Computed values

Ni3GaGe2 in P6/mmm, No. 191, spin-orbit: if heavy
functional: r²SCAN
electrical resistivity of a square nanowire 8 nm wide at 300 K (r2SCAN, with any SOC correction): 10.5 μΩ-cm

BaAg4Zn in P-6m2, No. 187, spin-orbit: if heavy
functional: r²SCAN
electrical resistivity of a square nanowire 8 nm wide at 300 K (r2SCAN, with any SOC correction): 13.7 μΩ-cm

Li2PdSi in R-3m, No. 166
functional: r²SCAN
electrical resistivity of a square nanowire 8 nm wide at 300 K (r2SCAN, with any SOC correction): 22.7 μΩ-cm
τ_Drude (300 K, r2SCAN, SOC-corrected where applicable): 8.7 fs
phonon-limited resistivity at 77 K from the Ziman formula (r2SCAN, including any spin-orbit correction): 1.97 μΩ-cm
bare plasma frequency from the r2SCAN functional, after any correction for spin-orbit effects: 6.37 eV
phonon-limited TCR at 300 K (r2SCAN, including any SOC correction): 0.379 % per K
ρ_max/ρ_min over directions (r2SCAN, SOC-corrected where applicable): 1.49

YB2C2 in P4/mbm, No. 127, spin-orbit: if heavy
functional: r²SCAN
electrical resistivity of a square nanowire 8 nm wide at 300 K (r2SCAN, with any SOC correction): 34.7 μΩ-cm